Simulation summary

HISS predicts that Hf substituting for Ti in a sheet of TiS2I2 (1 in 8) has a conduction band minimum below the vacuum level of 4.6 eV.
HSE06 gives the (010) facet of monoclinic CdK2SbH (P2_1/m) (4.8 Å film) a conduction band minimum below the vacuum level of 1.3 eV.
r²SCAN+D3(BJ) gives a 2D sheet of monoclinic InSbS3 (C2/m) (1 layer) a conduction band minimum below the vacuum level of 4.5 eV.
r²SCAN predicts that the (110) surface of KLiMgO2 (C2/m) (9.5 Å film) has a conduction band minimum below the vacuum level of 1.3 eV.
sX-LDA gives the (11-20) facet of rhombohedral GeHfO3 (R3m) (5.8 Å film) a conduction band minimum below the vacuum level of 2.7 eV.
HSE06 predicts that the (010) surface of Pb5STe4 (C2/m) (6.7 Å film) has a conduction band minimum below the vacuum level of 4.2 eV.
rVV10 gives a sheet of SbAsTe3 (C2/m) (2 layers) a conduction band minimum below the vacuum level of 4.5 eV.
HSE06 predicts that the (10-10) facet of wurtzite InN (12.3 Å film) has a conduction band minimum below the vacuum level of 4.8 eV. In experiments on InN (P63mc), the electron affinity is 5.8 eV.
HSEsol predicts that a 2D sheet of triclinic Ta2MnF12 (P-1) (2 layers) has a conduction band minimum below the vacuum level of 3.7 eV.
rVV10 predicts that a 2D sheet of rhombohedral SnCu2Cl6 (R3) (2 layers) (remark: doubtful) has a conduction band minimum below the vacuum level of 5.8 eV.
GGA-PBEsol predicts that the (001) facet of orthorhombic perovskite CrScO3 (7.5 Å film) (remark: not the ground state) has a conduction band minimum below the vacuum level of 3.9 eV.
GGA-PBEsol predicts that the (010) surface of Ag2SnSe2Te (Cmc21) (11.3 Å film) has a conduction band minimum below the vacuum level of 4.7 eV.